Q: What does mBEEF give for tetragonal BeZnS2 [P-4m2, No. 115] (-1.5% [001] uniaxial strain)?
A: The energy relative to the unstrained cell is 0.615 meV/atom and the uniaxial stress, positive in tension is -0.845 GPa.